Computed values

Compound & Symmetry & Case & Method & Remark & m$_{e}$* [m_0] \\
\hline
InHF$_{2}$ & P4/mmm & ε$_{biax}$ = -2.4% in the (001) plane, all other strains zero & GGA-PBEsol & - & 0.30 \\
low clinoenstatite magnesium metasilicate & - & ε$_{biax}$ = +1.6% in the (010) plane, all other strains zero & r²SCAN & - & 0.43 \\
ordered Cd$_{0.5}$Mg$_{0.5}$WO$_{4}$ & P2 & - & DFT-LDA & - & 2.43 \\
lithium aluminum disulfide (LiAlS$_{2}$) & R3m & using the LiGaS$_{2}$ cell parameters & GGA-PBE & - & 0.27 \\
Pb$_{2}$TiSnO$_{6}$ & P4mm & - & GGA-PBEsol & - & 0.77 \\
ordered Sc$_{0.5}$Ga$_{0.5}$N & P$\bar{4}$m2 & under uniaxial strain of +1.5% in the [100] direction & GLLB-SC & - & 0.30 \\
SnMgSeTe & R3m & - & DFT-LDA & doubtful: the gap is so narrow that the bands may be inverted & 0.28 \\
GaB3P2Sb2 & R3m & - & GGA-PBE & doubtful & 0.35 \\
ZrHf$_{2}$S$_{6}$ & - & 2D sheet & DFT-LDA & doubtful & 0.42 \\
CaGe$_{2}$O$_{5}$ & P$\bar{1}$ & under uniaxial strain of +3% in the [010] direction & revPBE+D3(BJ) & - & 0.34 \\
InB6N7 & Fmm2 & - & GFN1-xTB (tight binding) & - & 0.80 \\
RuO4 & C2/c & +1.6% uniaxial strain along [001], other dimensions held & r2SCAN+D3(BJ) & - & 2.44 \\